Simulation summary

Within ωB97X-D3(BJ), the TS for the abstraction CoCl2 + SiCl3 → CoCl + SiCl4 in the gas phase (on the triplet potential energy surface) is found to have a length of the breaking Co–Cl bond of 2.11 Å, a Mayer bond order (MBO) of the Co–Cl bond being broken of 0.85, a r_Si–Cl (forming bond) of 2.62 Å and a MBO(Si···Cl) for the bond being formed of 0.35.